Calculated properties

TlHgUBr6 (space group #163) / r2SCAN+U / distance to the next valence band of its spin: 0.00 eV
CuSe2O5 (space group #15) / r2SCAN+rVV10 / distance to the next valence band of its spin: 0.00 eV
Na3LiTc2O6 (space group #12) / r2SCAN meta-GGA / distance to the next valence band of its spin: 0.06 eV
GdNiO2 (space group C2/m) / r2SCAN+U / distance to the next valence band of its spin: 0.00 eV
CoGeO3 (space group R-3) / r2SCAN+U / distance to the next valence band of its spin: 0.00 eV
Rb2TiCl4 (space group #139) / r2SCAN+U+rVV10 / distance to the next valence band of its spin: 0.01 eV
scheelite-type YbPO4 / r2SCAN meta-GGA / distance to the next valence band of its spin: 0.00 eV / distance to the valence top of the other spin: 0.10 eV
RbLiNp2Se4 (space group #63) / r2SCAN+rVV10 / distance to the next valence band of its spin: 0.10 eV